At the r²SCAN level, Sn-doped t-ZrO$_2$ (P42/nmc, 25% Sn on cation sites) (relaxed lattice parameters and positions (zero stress), one Zr$_{24}$Sn$_8$O$_{64}$ SQS, no configurational averaging) (remark: not checked against measurements; the tetragonal cell is distorted, and is tetragonal only on average) shows a ⟨ε$_∞$⟩ of 4.85.